First-principles data

At the N12 level, In_{i}^{0} in ScInGe2O7 (space group C2) (33-atom cell, from the pure elements) (remark: doubtful: it includes the strain energy of another functional's geometry) shows a formation energy of 4.0 eV.